An In atom (bonded to 5 O; 3.64 Å from the defect) at interstitial H (charge +1; as a hydroxyl; nearest metals In at 2.6 Å, In at 2.7 Å, In at 2.9 Å, In at 3.0 Å and In at 3.2 Å) in amorphous indium zinc oxide with an atomic In:Zn ratio of 5:1 was studied in DFT (r2SCAN) (remark: such values missed their lab check, which had only other elements; a learned potential made the glass), where its quadrupole coupling C_Q of ¹¹⁵In equals -192 MHz and its field-gradient asymmetry η equals 0.84.